DFT results

Formula	Symmetry	System	Functional	Remark	Result
Cd2Si2As3P	C2	-	r2SCAN	-	energy of formation -0.22 eV per atom
hexagonal Mg3BN3(20-21) surface	-	-	r2SCAN	may be polar	surface energy 1.37 J/m²
NaAlP2S6	Fdd2	-	r2SCAN	-	energy of formation -0.78 eV per atom
LaCuI	C2/m	-	r2SCAN+rVV10	-	shear modulus 12 GPa; Young's modulus 31 GPa
BaGa2As2	P21/c	-	the study of doping limits (r2SCAN, against HSE06's band edges)	-	n-type doping limit below the conduction-band bottom 0.21 eV; p-type doping limit above the valence-band top -0.44 eV
Ti2AlGe3(001) surface	Amm2	-	r2SCAN	-	adsorption energy of O by r2SCAN -0.002 eV
marcasite FeTe2	Pnnm	-	r2SCAN+rVV10	-	net moment 0.00 μB per atom
CoTe7Se8O32	P1	-	HSE06	-	calculated band gap 0.80 eV
Zr3CTe	Cmcm	-	r2SCAN+rVV10	-	bulk modulus 137 GPa
Gd3FeO6	Cmc21	-	r2SCAN	without LO-TO splitting	top optical phonon 652 cm⁻¹
TiGeO4	I41md	-	r2SCAN+rVV10	-	energy of formation -2.59 eV per atom
LaMg4Ge2	P42/mnm	H interstitial	r2SCAN	in a cell of 28 atoms	binding energy of one added H atom 0.34 eV; volume that one added H atom takes up 2.3 Å³
Sb4Te3S3	Cm	(100) surface	band alignment in G0W0 (on r2SCAN's bands)	from the mean of two unlike faces	ionisation energy by G0W0 5.14 eV; electron affinity by G0W0 at the most stable face 4.85 eV
SrPd5(20-21) surface	P6/mmm	-	r2SCAN	-	work function 3.97 eV
Ag3MgF6	P21/c	-	HSE06	-	energy of formation -1.88 eV per atom
KCuTiTe3	P21/m	-	r2SCAN+rVV10	-	shear modulus 14 GPa; Young's modulus 37 GPa